{"compound": "Pt2STe", "space_group": "R3m", "system": "sheet, 1 layer", "method": "PBE+D3(BJ)", "remark": "doubtful", "vacuum work function [eV]": 4.52}
{"compound": "(100)-oriented orthorhombic NiPtGe surface", "space_group": "Pmmn, No. 59", "system": "7.0 Å film", "method": "vdW-DF-C09", "vacuum work function [eV]": 4.78}
{"compound": "(11-20)-oriented rhombohedral NiTiSi4 surface", "space_group": "R-3m, No. 166", "system": "7.3 Å film", "method": "DFT (PBE)", "vacuum work function [eV]": 4.38}
{"compound": "(001)-oriented rutile WO2 surface", "system": "6.7 Å film", "method": "DFT (PBE)", "vacuum work function [eV]": 3.93, "measured": "WO2 (P21/c): work function = 4.95 eV"}
{"compound": "(010)-oriented orthorhombic Nb2TiN3 surface", "space_group": "Cmcm, No. 63", "system": "22.9 Å film", "method": "vdW-DF-C09", "vacuum work function [eV]": 3.29}
{"compound": "(100)-oriented tetragonal SnRh2V surface", "space_group": "I4/mmm, No. 139", "system": "4.0 Å film", "method": "DFT (PBEsol)", "vacuum work function [eV]": 4.64}
{"compound": "TiNbGeSi3", "space_group": "C2", "system": "(100) surface, 4.2 Å film", "method": "DFT (PBEsol)", "vacuum work function [eV]": 4.46}
{"compound": "(001)-oriented orthorhombic V2Cl surface", "space_group": "C222, No. 21", "system": "11.5 Å film", "method": "r²SCAN+rVV10", "vacuum work function [eV]": 4.56}
{"compound": "(110)-oriented fct PtCo surface", "system": "5.6 Å film", "method": "DFT (PBEsol)", "vacuum work function [eV]": 5.28}
{"compound": "(110)-oriented tetragonal CuRuTiHf surface", "space_group": "P4mm, No. 99", "system": "8.8 Å film", "method": "DFT (PBE)", "vacuum work function [eV]": 4.15}
{"compound": "(010)-oriented monoclinic MoHfAs4 surface", "space_group": "Cm, No. 8", "system": "10.1 Å film", "method": "RPBE", "vacuum work function [eV]": 4.31}
{"compound": "(010)-oriented orthorhombic Ni2SiGe surface", "space_group": "Pmc21, No. 26", "system": "11.3 Å film", "method": "DFT (PBEsol)", "vacuum work function [eV]": 4.43}
{"compound": "hcp Y", "space_group": "P63/mmc", "system": "(0001) surface, 8.4 Å film", "method": "DFT-LDA", "vacuum work function [eV]": 2.78, "measured": "Y (P63/mmc): work function = 3.07 eV (thermionic)"}
{"compound": "(001)-oriented B20 CoSi surface", "space_group": "P213, No. 198", "system": "4.4 Å film", "method": "DFT (PBE)", "vacuum work function [eV]": 4.61, "measured": "CoSi (P213): work function = 4.87 eV (polycrystal)"}
{"compound": "Cu2Co", "system": "(0001)-oriented slab, about 13 Å thick ({111} on the underlying cubic axes), with Au for the outermost Cu", "method": "DFT (PBE)", "vacuum work function [eV]": 5.09}
{"compound": "(010)-oriented orthorhombic MoW surface", "space_group": "Cmmm, No. 65", "system": "6.7 Å film", "method": "r2SCAN meta-GGA", "vacuum work function [eV]": 4.86}
{"compound": "(11-20)-oriented rhombohedral MoW6 surface", "space_group": "R-3, No. 148", "system": "17.9 Å film", "method": "DFT (PBE)", "vacuum work function [eV]": 4.44}
{"compound": "(010)-oriented FeB-type TiSi surface", "space_group": "Pnma, No. 62", "system": "7.2 Å film", "method": "DFT-LDA", "vacuum work function [eV]": 4.21}
{"compound": "(100)-oriented C38-type AlMnGe surface", "system": "3.8 Å film", "method": "DFT (PBE)", "vacuum work function [eV]": 4.46}
{"compound": "WSSe", "system": "I substituting for S in a sheet, 1 in 12", "method": "RPBE", "remark": "doubtful", "vacuum work function [eV]": 3.28}
{"compound": "(001)-oriented orthorhombic ZrHfN2 surface", "space_group": "Pmmn, No. 59", "system": "16.5 Å film", "method": "r2SCAN meta-GGA", "vacuum work function [eV]": 3.65}
{"compound": "(100)-oriented orthorhombic NiCoFe2 surface", "space_group": "Imm2, No. 44", "system": "6.2 Å film", "method": "DFT (PBE)", "vacuum work function [eV]": 4.24}
{"compound": "(001)-oriented FeB-type TiB surface", "system": "4.5 Å film", "method": "DFT (PBEsol)", "vacuum work function [eV]": 3.90}
{"compound": "monoclinic CoSb2", "space_group": "P21/c", "system": "(001) surface, 8.8 Å film", "method": "DFT (PBE)", "vacuum work function [eV]": 4.58}
{"compound": "monoclinic SnNbS3Se", "space_group": "Cm, No. 8", "system": "2D slab, 2 layers", "method": "optB88-vdW", "vacuum work function [eV]": 5.74}
{"compound": "Ta", "system": "(111)-oriented slab, about 10 Å thick", "method": "DFT (PBEsol)", "vacuum work function [eV]": 3.91}
{"compound": "(110)-oriented D03 GaFe3 surface", "system": "8.0 Å film", "method": "DFT (PBEsol)", "vacuum work function [eV]": 4.81}
{"compound": "(010)-oriented orthorhombic Nb2TaN3 surface", "space_group": "Amm2, No. 38", "system": "7.4 Å film", "method": "r2SCAN meta-GGA", "vacuum work function [eV]": 4.29}
{"compound": "trigonal GaScS3", "space_group": "P3m1, No. 156", "system": "2D slab, 3 layers", "method": "DFT-LDA", "remark": "doubtful", "vacuum work function [eV]": 7.27}
{"compound": "HfTeSe", "system": "sheet", "method": "DFT (PBE)", "vacuum work function [eV]": 4.89}
{"compound": "monoclinic HfNbSe2Te2", "space_group": "P2/m, No. 10", "system": "2D slab, 1 layer", "method": "rev-vdW-DF2", "vacuum work function [eV]": 4.89}
{"compound": "(010)-oriented orthorhombic PdPtGeSi surface", "space_group": "Pmc21, No. 26", "system": "12.2 Å film", "method": "MS2", "vacuum work function [eV]": 4.31}